First-principles data

At the HSE06 level, the point defect Rh$_\text{i}$ in baddeleyite-type HfO$_{2}$ (net spin 0 μB at charge +3 and 1 μB at charge +2) shows a mass-weighted displacement ΔQ between charge states +3 and +2 of 4.15 amu^½ Å and a largest atomic displacement between the +3 and +2 charge states of 0.49 Å.
According to DD-r2SCAN, a vanadium-on-silicon substitution in beta-Si$_{3}$N$_{4}$ (P6$_{3}$/m, #176) (net spin 0 μB at charge +1 and 1 μB at charge 0) has a mass-weighted displacement ΔQ between charge states +1 and 0 of 0.78 amu^½ Å and a largest atomic displacement between the +1 and 0 charge states of 0.07 Å.
According to HSE06, the point defect Mn$_\text{Si}$ in diamond cubic Si (Fd$\bar{3}$m, #227) (net spin 3 μB at charge 0 and 4 μB at charge -1) (remark: may be a broken-symmetry spin state) has a mass-weighted displacement ΔQ between charge states 0 and -1 of 1.54 amu^½ Å and a largest atomic displacement between the 0 and -1 charge states of 0.09 Å.
At the HISS level, the point defect S$_\text{O}$ in quartz (SiO$_{2}$) (P3$_{2}$21, #154) (net spin 1 μB at charge +1 and 0 μB at charge 0) shows a mass-weighted displacement ΔQ between charge states +1 and 0 of 1.79 amu^½ Å and a largest atomic displacement between the +1 and 0 charge states of 0.11 Å.
According to DD-r2SCAN, the point defect Ir$_\text{Si}$ in 4H-SiC (on the hexagonal site of Si, net spin 2 μB at charge -1 and 3 μB at charge -2) has a mass-weighted displacement ΔQ between charge states -1 and -2 of 0.59 amu^½ Å and a largest atomic displacement between the -1 and -2 charge states of 0.06 Å.